With HSE12s+SOC, we obtain for HfCoZn (Cmcm) (-0.75% uniaxial strain along [100]) an average DOS within approximately ±0.2 eV of the Fermi level of 0.485 states/eV per atom.
With DFT (PBEsol), we obtain for manganese(II) telluride (MnTe) (F4̄3m) (remark: not the ground state) an average DOS within approximately ±0.2 eV of the Fermi level of 0.616 states/eV per atom, an average v_F of 2.131 10⁵ m/s, a near-E_F spin polarization of -55.92 % and a maximum site-projected spin moment of 4.150 μ_B. Experimentally, MnTe (NiAs type, P63/mmc) has an ordered moment of 5 μB (for Mn).
With HISS, we obtain for LiCo₂Si (Fm3̄m) an average DOS within approximately ±0.2 eV of the Fermi level of 0.220 states/eV per atom and an average v_F of 9.048 10⁵ m/s.
Calculations on CuGeSbTe (R3m) (+3.6% shear strain between [0001] and [11-20]) with r²SCAN+SOC yield an average DOS within approximately ±0.2 eV of the Fermi level of 0.177 states/eV per atom and an average v_F of 4.727 10⁵ m/s.
Calculations on Sc₆Ga₂N (Fm3̄m) with DFT (LDA) yield an average DOS within approximately ±0.2 eV of the Fermi level of 0.844 states/eV per atom.
With HSEsol, we obtain for Lu₃Zn₂Ga (P4/mmm) an average DOS within approximately ±0.2 eV of the Fermi level of 0.468 states/eV per atom.
Calculations on LaIrGa3 (I4mm) with hybrid DFT (HSE06) yield an average DOS within approximately ±0.2 eV of the Fermi level of 0.490 states/eV per atom, a polycrystalline shear modulus in the Voigt-Reuss-Hill approximation of 29.67 GPa, an E_Hill of 80.31 GPa, an elastic modulus C11 of 126.7 GPa, an elastic modulus C12 of 55.16 GPa and an elastic modulus C13 of 82.05 GPa.
Calculations on MgPtAs (F4̄3m) with AM05 yield an average DOS within approximately ±0.2 eV of the Fermi level of 0.425 states/eV per atom, an average v_F of 7.134 10⁵ m/s, a direction-averaged Drude plasma frequency of 5.880 eV and an orientation-averaged ρλ product of 11.10 10⁻¹⁶ Ω m².
With HLE17, we obtain for MnCo₂Ga₃ (P4/mmm) (-3.6% biaxial strain in the (110) plane) an average DOS within approximately ±0.2 eV of the Fermi level of 0.539 states/eV per atom, a near-E_F spin polarization of -3.06 % and a maximum site-projected spin moment of 3.347 μ_B.
With hybrid DFT (HSE06), we obtain for ZrCoAl5 (P4/mmm) an average DOS within approximately ±0.2 eV of the Fermi level of 0.242 states/eV per atom.
Calculations on Hf₃B₄ (Immm) with r²SCAN-L yield an average DOS within approximately ±0.2 eV of the Fermi level of 0.311 states/eV per atom.
Calculations on TiNbRu3Ga (Amm2) (-1.5% uniaxial strain along [001]) with hybrid DFT (HSE06) yield an average DOS within approximately ±0.2 eV of the Fermi level of 0.105 states/eV per atom, a strain energy per atom of 3.368 meV atom⁻¹ and a σ_uniaxial (tensile > 0) of -4.972 GPa.